Computed values

| compound | symmetry | system | theory | remark | result |
|---|---|---|---|---|---|
| SiHCl2 adsorbed on Ni-terminated δ-Ni2Si(100) (axes b < a < c) precovered with 5.7 CO per nm² | - | cell cross-section 1.05 nm^2 | rev-vdW-DF2 | the layer rearranges into a higher form than its reference, and a lower one may exist | shortest bond from adsorbate Si to surface Ni 2.23 Å; shortest bond from adsorbate Cl to surface Ni 2.28 Å; longest Cl-Si bond length within the adsorbate 2.21 Å; Si-H bond length within the adsorbate 1.49 Å |
| non-crystalline In-Ga oxide of metal composition In:Ga = 1:1 | - | Ga atom (bonded to 4 O at 1.78 to 1.88 Å), quenched sample no. 8, free of defects | DFT (r2SCAN) | such values missed their lab check; a learned potential made the glass | quadrupole coupling C_Q of ⁷¹Ga -11.7 MHz; field-gradient asymmetry η 0.10 |
| the aqueous cleavage of the Si-N bond of Si(NH2)3-N(SiH3)2 (a cluster model of silicon nitride) by water (helped by acetic acid) | - | 3 further explicit waters, etchant at 1 mol/L, associative path | ωB97M-V/SMD//B3LYP-D4 | this method missed its lab check | electronic energy of the fourth transition state relative to the separated reactants (Si-N breaks) -56.1 kJ/mol; electronic energy of the product complex relative to the separated reactants -157.5 kJ/mol |
| 4H-SiC | P63mc | Sc on Si's site next to a vacancy of C, on the hexagonal site of C and the quasi-cubic site of Si, net spin 1 μB at charge 0 and 0 μB at charge -1 | HISS + one-dimensional multiphonon theory with HSE06 coupling | the spin is unsure; such values missed their lab check badly, and real capture can be far faster | direct multiphonon capture cross-section at 300 K (electron capture at charge 0) 1.1e-17 cm² |